Calculations on S_{Br} in BaH5O3Br (space group P4/nmm) (on 1 of 4 sublattice sites) with r2SCAN+D3(BJ) (remark: doubtful) yield a largest on-site spin moment of 0.861 μ_B.
With r2SCAN, we obtain for MgCoF5 (space group C2/c) (remark: not the ground state) a largest on-site spin moment of 3.186 μ_B.
With PBEsol, we obtain for Si_{Mg} in wolframite-type MgMoO4 (on 1 of 4 sublattice sites) (remark: doubtful: two programs disagree under PBEsol) a largest on-site spin moment of 0.295 μ_B.
Calculations on ZnMn2SnO6 (space group R3) with PBEsol yield a largest on-site spin moment of 3.723 μ_B.
Calculations on Mn2CoO6 (space group P-31m) with r2SCAN yield a largest on-site spin moment of 2.891 μ_B.
With HSE06, we obtain for the (010) surface of CuMoO4-III (space group P-1) (9.7 Å film) (remark: not the ground state; doubtful: two programs disagree under PBEsol) a largest on-site spin moment of 0.782 μ_B.
With r2SCAN, we obtain for Na substituting for Ba (site 1 of 3) in Ba5Ta4O15 (space group P-3m1) (1 in 5) a largest on-site spin moment of 0.084 μ_B.
Calculations on the (110) surface of Cs2InCrI6 (space group Fm-3m) (12.5 Å film) with HSE06 (remark: not the ground state) yield a largest on-site spin moment of 3.396 μ_B.